Calculated properties

Task: estimate the r2SCAN result for AlInZnZr in Pmmm.
Answer: elastic modulus c11 191 GPa, elastic modulus c12 54.1 GPa, elastic modulus c13 55.8 GPa, elastic modulus c22 197 GPa, elastic modulus c23 63.4 GPa and elastic modulus c33 196 GPa

Task: estimate the r2SCAN result for Ru2Sc2Y in P4/mbm.
Answer: imaginary dielectric function ε2 (interband only) at 3 eV 20 and imaginary dielectric function ε2 (interband only) at 5 eV 8.1

Q: What does r²SCAN+rVV10 give for AgBr2Cl2Tl2 in Pmm2?
A: The Ag–Cl nearest-neighbor distance is 2.46 Å, the Ag–Br nearest-neighbor distance is 2.56 Å and the Tl–Cl nearest-neighbor distance is 3.24 Å.

Task: estimate the r2SCAN result for Mg4MnS5 in C2/m.
Answer: ratio of bulk to shear moduli (K/G) 1.47, speed of longitudinal sound waves 7.23 km/s, transverse elastic wave velocity vt 4.32 km/s, average sound speed v_avg 4.78 km/s, θ_Debye 547 K and κ_min 1.3 W/mK

Task: estimate the r2SCAN result for SrAuInGa2 in Imm2.
Answer: EFG tensor eigenvalue Vzz for Sr 4.11 ×10²¹ V/m², strontium electric field gradient (EFG) asymmetry parameter 0.05, size of the Sr NMR quadrupolar coupling CQ 30.3 MHz, highest Sr NQR frequency 5.06 MHz, EFG tensor eigenvalue Vzz for In -8.94 ×10²¹ V/m² and indium electric field gradient (EFG) asymmetry parameter 0.10

Q: What does r²SCAN+rVV10 give for C5H5F3N2O3 in P21/c?
A: The electron occupation of the 2p subshell per carbon atom is 2.0, the mean energy of the filled carbon 2p states measured from the valence band edge is -6.06 eV, the electron occupation of the 1s subshell per hydrogen atom is 0.5, the mean energy of the filled hydrogen 1s states measured from the valence band edge is -6.92 eV, the electron occupation of the 2p subshell per oxygen atom is 4.8 and the mean energy of the filled oxygen 2p states measured from the valence band edge is -3.08 eV.

Task: estimate the r2SCAN result for La11Pt4Ga9 in Cmmm.
Answer: DOS at the Fermi level (SOC included) 0.53 per eV per atom

Q: What does r²SCAN+U give for F6MnMoNa in P-31c?
A: The electron band mass is 0.58 m0.

Q: What does r2SCAN give for Sc2HfPd3Ge3 in Amm2?
A: The size of the Hf NMR quadrupolar coupling CQ is 261 MHz and the highest Hf NQR frequency is 51.7 MHz.

Task: estimate the r²SCAN+rVV10 result for CS2V2 in R-3m.
Answer: calculated band gap 0.00 eV

Q: What does r²SCAN+rVV10 give for Fr2FeSe2 in Ibam?
A: The a-axis hole mass mh,a is 7.5 m0 and the hole effective mass along [001] is 22 m0.

Task: estimate the r2SCAN result for CuPt9Sb2 in P4/mmm.
Answer: E_form -0.18 eV per atom